Calculated properties

Q: What does r²SCAN+rVV10 give for a ZnSnAs2 (110)/CuGaTe2 (110) junction (remark: not checked against measurements)?
A: The valence-band offset (ZnSnAs2 minus CuGaTe2) is -0.31 eV and the conduction-band offset (ZnSnAs2 minus CuGaTe2) is -0.64 eV.

Q: What does r²SCAN+rVV10 with HSE06 band edges give for a LaSF (001)/MgGeAs2 (100) junction?
A: The valence-band offset (LaSF minus MgGeAs2) is -2.15 eV and the conduction-band offset (LaSF minus MgGeAs2) is -1.31 eV.

Task: estimate the r²SCAN+rVV10 with HSE06 band edges result for I41/a CaMoO4(001) on Fd-3m C(100).
Answer: valence-band offset (CaMoO4 minus C) -3.42 eV and conduction-band offset (CaMoO4 minus C) -3.91 eV

Task: estimate the r²SCAN+rVV10 with HSE06 band edges result for a CaS (100)/Si (100) junction.
Answer: valence-band offset (CaS minus Si) -1.85 eV and conduction-band offset (CaS minus Si) 0.43 eV